Calculated properties

GaN:Zn,Si (16.7 and 16.7 cat%, respectively), layered hexagonal structure with the layers fixed flat, on a wurtzite-phase (0001) template at -2% epitaxial strain, single quasirandom Ga$_{32}$Zn$_8$Si$_8$N$_{48}$ supercell | DFT (PBEsol) (remark: not checked against measurements) | energy relative to the wurtzite film: 604.6 meV per formula unit
held-flat layered hexagonal AlN with 6.25% O substituting on the anion sublattice and 2.08% charge-compensating vacancies on the cation sublattice, clamped to the wurtzite phase's (0001) plane at -1% biaxial strain, Al47N45O3 cell | r2SCAN meta-GGA (remark: not checked against measurements) | energy relative to the wurtzite film: 486.5 meV per formula unit
indium-doped GaN, hexagonal BN-like polymorph with planarity enforced, 8.33% cation-site doping, on a wurtzite-phase (0001) template at +2% epitaxial strain, single quasirandom Ga$_{44}$In$_4$N$_{48}$ supercell | DFT-LDA (remark: not checked against measurements) | energy relative to the wurtzite film: 471.0 meV per formula unit
layered hexagonal (held flat) Al0.75Sc0.25N with O on 6.25% of the anion sites and compensating vacancies on 2.08% of the cation sites, clamped to the wurtzite phase's (0001) plane at +1% biaxial strain, one quasi-random Al35Sc12N45O3 cell | HSE06 on r2SCAN+rVV10 geometries (remark: not checked against measurements) | energy relative to the wurtzite film: 221.3 meV per formula unit
layered hexagonal (held flat) GaN with Ca on 8.33% of the cation sites and Zr on 8.33% of the cation sites, clamped to the wurtzite phase's (0001) plane at +2% biaxial strain, one quasi-random Ga40Ca4Zr4N48 cell | r2SCAN meta-GGA (remark: not checked against measurements) | energy relative to the wurtzite film: 346.6 meV per formula unit
h-BN-like AlN with 6.25% Hf and 2.08% compensating vacancies on the cation sublattice, constrained to be planar, on a wurtzite-phase (0001) template at -2% epitaxial strain, single quasirandom Al$_{44}$Hf$_3$N$_{48}$ supercell | r2SCAN meta-GGA (remark: not checked against measurements) | energy relative to the wurtzite film: 501.5 meV per formula unit
AlN:Ca,Zr (8.33 and 8.33 cat%, respectively), layered hexagonal structure with the layers fixed flat, on a wurtzite-phase (0001) template at 0% epitaxial strain, single quasirandom Al$_{40}$Ca$_4$Zr$_4$N$_{48}$ supercell | HSE06 on r2SCAN+rVV10 geometries (remark: not checked against measurements) | energy relative to the wurtzite film: 357.5 meV per formula unit
GaN:Mg,Zr (8.33 and 8.33 cat%, respectively), layered hexagonal structure with the layers fixed flat, on a wurtzite-phase (0001) template at 0% epitaxial strain, single quasirandom Ga$_{40}$Mg$_4$Zr$_4$N$_{48}$ supercell | HSE06 on r2SCAN+rVV10 geometries (remark: not checked against measurements) | energy relative to the wurtzite film: 435.1 meV per formula unit
AlN:Mg,Zr (16.7 and 16.7 cat%, respectively), layered hexagonal structure with the layers fixed flat, on a wurtzite-phase (0001) template at +1% epitaxial strain, single quasirandom Al$_{32}$Mg$_8$Zr$_8$N$_{48}$ supercell | DFT-LDA (remark: not checked against measurements) | energy relative to the wurtzite film: 157.1 meV per formula unit
AlN:Mg,Ti (16.7 and 16.7 cat%, respectively), layered hexagonal structure with the layers fixed flat, on a wurtzite-phase (0001) template at -2% epitaxial strain, single quasirandom Al$_{32}$Mg$_8$Ti$_8$N$_{48}$ supercell | r2SCAN meta-GGA (remark: not checked against measurements) | energy relative to the wurtzite film: 415.4 meV per formula unit